| Compound | Symmetry | System | Functional | Result |
|---|---|---|---|---|
| Y3MoC3 | Cmcm, orthorhombic | La_Y (site 1 of 2), 16.7% La doping | optB86b-vdW | density of states within about 0.4 eV of the Fermi level 0.399 states/eV per atom |
| Ag2In6Sn | Cm, monoclinic | - | HSE | density of states within about 0.4 eV of the Fermi level 0.361 states/eV per atom |
| Ca3YZr2N6 | C2/m, monoclinic | - | HISS | density of states within about 0.4 eV of the Fermi level 0.463 states/eV per atom |
| Ta4AlC3 | P63/mmc, hexagonal | Pb_Al, 25% Pb doping | r²SCAN | density of states within about 0.4 eV of the Fermi level 0.315 states/eV per atom |
| LaPdSn | P31m, trigonal | neutral Pd_Sn, periodic cell with 27 atoms | r²SCAN | density of states within about 0.4 eV of the Fermi level 0.459 states/eV per atom |
| Sc4AgCu2Ga | R-3m, rhombohedral | Li_Ag, 1 of 4 replaced | r²SCAN | density of states within about 0.4 eV of the Fermi level 0.747 states/eV per atom |
| MgFeC2O6 | R-3, rhombohedral | - | r2SCAN+rVV10 | density of states within about 0.4 eV of the Fermi level 0.277 states/eV per atom; spin polarisation near the Fermi level -100 %; largest spin moment on one atom 3.589 μB |
| A15 V3Ge | Pm-3n, cubic | Cu_V, 1 of 24 replaced | GGA-PBEsol | density of states within about 0.4 eV of the Fermi level 1.058 states/eV per atom |
| Ba9In4N | P-1, triclinic | - | HSE | density of states within about 0.4 eV of the Fermi level 0.873 states/eV per atom |
| Zr3TiNb2Sb2 | I4mm | - | GGA-PBEsol | density of states within about 0.4 eV of the Fermi level 0.711 states/eV per atom; shear modulus (Hill average) 63.23 GPa; Young's modulus (Hill average) 163.5 GPa; highest zone-centre vibration of the computed cell 232.0 cm⁻¹; energy of mixing from Ti2NbSb and Zr2NbSb in the P4/mmm structure 22.27 meV/atom; Poisson's ratio (Hill average) 0.293 |
| LaAg2Al3 | P6/mmm | neutral Ag vacancy, 36-atom cell | r2SCAN+SOC | density of states within about 0.4 eV of the Fermi level 0.307 states/eV per atom |
| YCu4Ga8 | C2/m | neutral Cu vacancy, 26-atom cell | HSE | density of states within about 0.4 eV of the Fermi level 0.249 states/eV per atom |